First-principles data

HCl* → Cl* + H* on Cl-precovered Mo(110) (8.9 Cl atoms/nm²), 1.12 nm² cell | optB88-vdW//rev-vdW-DF2 (remark: the same calculation in rev-vdW-DF2 missed its lab check on clean surfaces' barriers; the layer rearranges into a higher form than its reference, and a lower one may exist; the barrier may be too high, as the path starts above the reactants' lowest state) | reverse activation barrier from the separately adsorbed products 1.33 eV
the reaction NH3* → NH2* + H* on Ru(10-15) precovered with 5.9 C2H5 per nm², 1.35 nm² cell | rev-vdW-DF2 (remark: this method missed its lab check on clean surfaces' barriers; the layer rearranges into a lower form than its reference; the layer has a lower arrangement that the search missed; the layer rearranges into a higher form than its reference, and a lower one may exist; the search may have missed a lower arrangement of the layer) | reverse activation barrier from the separately adsorbed products 1.38 eV
splitting of surface-bound HCl into surface-bound Cl and H on (112)-oriented, Si-terminated tetragonal MoSi2 predosed with nitrogen to a surface density of 9.7 atoms/nm², 1.24 nm² cell | RPBE//rev-vdW-DF2 (remark: the surface itself rearranges; the layer rearranges into a lower form than its reference; the layer has a lower arrangement that the search missed; the barrier may be too high, as the path starts above the reactants' lowest state; may include a further rebuilding of the surface) | reverse activation barrier from the separately adsorbed products 2.61 eV